Simulation summary

| formula | symmetry | system | method | result |
|---|---|---|---|---|
| V4Fe4Ir5 | I4/m | - | PBEsol | lattice constant a 9.424 Å; lattice constant c 3.668 Å; density 14.15 g/cm³; mean distance to the nearest neighbour 2.432 Å; shortest distance between two atoms 2.278 Å |
| MgCd2ZnSe4 | Pm | neutral H interstitial, 32-atom cell | HSEsol | calculated widest gap near the Fermi level 1.008 eV; calculated gap between filled and empty levels 0.571 eV; net spin moment of the cell 1 μB; largest spin moment on one atom 0.123 μB |